{"compound": "MgV₂O₂F₈", "space_group": "#12", "system": "+2% (001) biaxial strain, out-of-plane dimension fixed", "method": "PET-OMAD-S+D3(BJ) (machine-learned potential)", "total energy per atom referenced to zero strain [meV per atom]": 2.775, "⟨σ∥⟩ (tension positive) [GPa]": 1.546}
{"compound": "wurtzite-derived Mg₂PN₃", "system": "under uniaxial strain of -2.4% in the [010] direction", "method": "PET-OMAD-S (machine-learned potential)", "total energy per atom referenced to zero strain [meV per atom]": 3.560, "stress along the uniaxial loading direction (positive for tension) [GPa]": -4.471}
{"compound": "ZnCd4S4Se", "space_group": "P1", "system": "-0.5% uniaxial strain along [010]", "method": "PBEsol", "total energy per atom referenced to zero strain [meV per atom]": 0.147, "stress along the uniaxial loading direction (positive for tension) [GPa]": -0.275}
{"compound": "tellurium dioxide", "space_group": "#15", "system": "+4.5% shear, axes [100] and [010]", "method": "PET-MAD-S 1.6+D3(BJ) (machine-learned potential)", "total energy per atom referenced to zero strain [meV per atom]": 1.517, "shear stress τ [GPa]": 0.730}
{"compound": "In7GaTe3Se5", "space_group": "P3m1", "system": "+3% biaxial strain in the (0001) plane, other dimensions held", "method": "rev-vdW-DF2", "total energy per atom referenced to zero strain [meV per atom]": 12.09, "⟨σ∥⟩ (tension positive) [GPa]": 1.948}
{"compound": "NiAg₂CuIn₂ intermetallic", "space_group": "#156", "system": "biaxial ε∥ = -1.5%, (0001) plane", "method": "MACE-MPA-0 (machine-learned potential)", "total energy per atom referenced to zero strain [meV per atom]": 4.106, "⟨σ∥⟩ (tension positive) [GPa]": -2.596}
{"compound": "α-magnesium", "system": "biaxial ε∥ = +2%, (0001) plane", "method": "PBEsol", "remark": "doubtful: the k-mesh, or the interpolation on it, may be too coarse", "total energy per atom referenced to zero strain [meV per atom]": 3.040, "⟨σ∥⟩ (tension positive) [GPa]": 1.460}
{"compound": "Pb₂ZnS₂Se", "space_group": "#36", "system": "biaxial ε∥ = -1%, (001) plane", "method": "PET-OMAD-S (machine-learned potential)", "total energy per atom referenced to zero strain [meV per atom]": 1.300, "⟨σ∥⟩ (tension positive) [GPa]": -0.764}